With r2SCAN, we obtain for a freestanding sheet of SnTiS$_4$ (in-plane strain: -2.4%, biaxial) an electron affinity (EA) of 6.36 eV. With PBEsol, we obtain for a sheet of HfPtSe4 an electron affinity (EA) of 4.91 eV. Calculations on a freestanding sheet of VPO$_3$ with PBEsol (remark: doubtful) yield an electron affinity (EA) of 4.85 eV. With LDA, we obtain for a freestanding sheet of ScInSTe$_2$ (in-plane strain: +2%, biaxial) (remark: doubtful) an electron affinity (EA) of 4.95 eV. With PBE+D3(BJ), we obtain for a sheet of As2S3 (-1% uniaxial strain in its plane, at right angles to a shortest lattice vector) an electron affinity (EA) of 3.44 eV. With PBE, we obtain for a freestanding sheet of SnO (tin monoxide) (uniaxially strained by +4.8% along a shortest lattice vector) an electron affinity (EA) of 2.40 eV. Calculations on a freestanding sheet of ordered Mg$_{0.5}$Cd$_{0.5}$Br$_2$ with PBEsol yield an electron affinity (EA) of 3.71 eV. With r2SCAN, we obtain for a freestanding sheet of SnS$_2$ (tin disulfide) an electron affinity (EA) of 5.16 eV. With HSEsol, we obtain for a freestanding sheet of Pb$_3$GeSSe$_2$Te (remark: doubtful) an electron affinity (EA) of 3.47 eV. With r²SCAN+D3(BJ)-ATM, we obtain for a sheet of GaSe (+3% uniaxial strain in its plane, at right angles to a shortest lattice vector) an electron affinity (EA) of 3.75 eV. Calculations on a freestanding sheet of BiAsSe$_2$Te with revPBE yield an electron affinity (EA) of 4.46 eV. Calculations on a sheet of Mg2SnBr6 (-3% biaxial strain in its plane) with PBE yield an electron affinity (EA) of 3.46 eV. Calculations on a freestanding sheet of MoTiWS$_6$ (ε$_{yy}$ = +1%, other strain components zero, y in-plane and ⊥ shortest lattice vector) with PBE yield an electron affinity (EA) of 5.83 eV. Calculations on a freestanding sheet of ordered ZrPCl$_{0.5}$Br$_{0.5}$ with HSE06@PBE (remark: doubtful) yield an electron affinity (EA) of 3.60 eV. Calculations on a freestanding sheet of Sb$_2$Te$_3$ (antimony telluride) (in-plane strain: +1%, biaxial) with HSE06@PBE yield an electron affinity (EA) of 4.32 eV. With MS2, we obtain for a freestanding sheet of Bi$_2$Se$_3$ (bismuth selenide) an electron affinity (EA) of 5.13 eV.